We ran DFT-r2SCAN on the V-Mn-Co-Ga compound VMnCoGa (F-43m) and found that its ΔEf is -0.19 eV per atom.